Computed values

DFT-HSE06 run on Li6UO6 in R-3m, (10-11) surface, 15.5 Å film finished: electron affinity χ = 1.59 eV
DFT-PBEsol run on BiLuO4(0 0 1) in #13, 10.8 Å film finished: electron affinity χ = 6.35 eV
TM run on TiSiO4(1 0 0) in #113, 4.4 Å film finished: electron affinity χ = 4.64 eV
DFT-PBEsol run on ZrHfO4(0 1 0) in #7, 5.0 Å film finished: electron affinity χ = 3.84 eV
rVV10 run on ScTeI in #156, 2D sheet, 2 layers (remark: doubtful) finished: electron affinity χ = 3.88 eV
HSEsol run on NaSbS2, (001)-oriented film, about 11 Å thick finished: electron affinity χ = 4.15 eV
DFT (LDA) run on GaZn2NO2(1 0 0) in #36, 14.4 Å film finished: electron affinity χ = 4.61 eV
DFT (LDA) run on AlAuClBr3 in #1, 2D sheet, 2 layers (remark: doubtful) finished: electron affinity χ = 4.46 eV
HSE12s+SOC run on RbSbO2(0 0 1) in #15, 9.3 Å film finished: electron affinity χ = 1.65 eV
DFT-PBEsol run on HgCdSSe(11-20) in #156, 6.3 Å film finished: electron affinity χ = 4.29 eV
DFT-r2SCAN run on Sr2ZnPBi(0 1 0) in #11, 6.7 Å film finished: electron affinity χ = 2.90 eV
PBEsol+D3 run on CdBeSe2(0 1 0) in #26, 20.9 Å film finished: electron affinity χ = 3.87 eV
DFT-HSE06 run on GaTlSe2(1 0 0) in #140, 8.0 Å film finished: electron affinity χ = 4.85 eV
mTASK run on rock salt SrPo(1 1 0), 11.9 Å film finished: electron affinity χ = 0.89 eV
r²SCAN+D3(BJ)-ATM run on InSrN(1 0 0) in #129, 5.8 Å film finished: electron affinity χ = 3.45 eV
DFT-PBEsol run on SrSeO3 in P21/m, (100) surface, 16.9 Å film finished: electron affinity χ = 1.48 eV